Computed values

Formula & System & Method & Remark & Shortest P-Mo distance from the solute [Å] & Shortest P-N distance from the solute [Å] & Bader charge of the P solute [e] & Hirshfeld magnetic moment of the P solute [μB] & Voronoi volume of the P solute [Å³] \\
\hline
P at the Mo(110)/β-Si$_{3}$N$_{4}$(0001) coincidence interface & solute at its lowest-energy site, one per 1.05 nm², with Si$_{3}$N$_{4}$ strained 3.6% and 1.5% to fit a 15:2 surface-cell match at 19.5° rotation & r2SCAN meta-GGA & an idealized interface, with no sites tried inside the Si3N4 & 2.49 & 3.22 & -0.94 & 0.00 & 17.0 \\